DFT results

crystal, space group, functional, result
Bi2SrNa4, "R-3m, no. 166", G0W0 with spin-orbit coupling, computed band gap 0.60 eV
AlLa4S3 (310), "Pm-3m, no. 221", DFT (PBEsol), surface energy per unit area 0.91 J m-2